{"formula": "Gd_Hf point defect in Pca21-Hf0.5Zr0.5O2, located at the 90° domain wall (head-to-tail configuration, wall plane (011))", "case": "a twin that exchanges b and c, by the operation (a,c,b), cations ordered in planes that alternate along a, charge -1, defect at (0, 0, 0) of the non-polar parent's cell, one defect per 75 Å² of wall", "xc": "r2SCAN+rVV10", "shortest gadolinium bond at the most stable domain-wall position [Å]": 2.17, "AIM charge of Gd (Bader partitioning) at its optimal site at the domain wall [e]": 2.20, "shortest Gd bond length in the preferred domain [Å]": 2.17, "q_Bader(Gd) in the preferred domain [e]": 2.20}